| Compound | System | Theory | Remark | Log10 of the net rate per site in s⁻¹, ignoring competing reactions (150 °C) | Log10 of the net rate per site in s⁻¹, ignoring competing reactions (250 °C) | Log10 of the net rate per site in s⁻¹, ignoring competing reactions (350 °C) |
|---|---|---|---|---|---|---|
| amorphous SiO2 surface bearing 4.1 OH groups per nm² | reaction O-H* + Ru(EtCp)2 → O-Ru(EtCp)* + EtCpH (Ru(EtCp)2 = bis(ethylcyclopentadienyl)ruthenium) at a full inhibitor layer of trimethoxy(propyl)silane (bound by Si(nPr)(OMe)3 + H* → SiC5H13O2* + CH4O; 2.8 per nm²), cell footprint 1.45 nm², gas pressure set to 10 Pa | transition-state theory on r²SCAN+rVV10 | not checked against measurements; from a constrained structure, not a true saddle; one patch of a glass that a learned potential made; the final products' energy is unknown; the slab has a lower form; with estimated vibrations | -77.4 | -63.3 | -53.6 |